Within r²SCAN+rVV10, the reaction Al(CH3)3(g) → Al(CH3)2* + CH3* (dissociative adsorption; Al(CH3)2 goes to the Ge rest atom and CH3 to the Ge adatom) at an adatom and the nearest rest atom (bare Ge and bare Ge) on clean adatom-covered Ge(111)-(2×2) surface (in-plane supercell area 1.66 nm²) is found to have a length of the new Al-Ge bond in the product of 2.47 Å and a length of the new C-Ge bond in the product of 1.98 Å.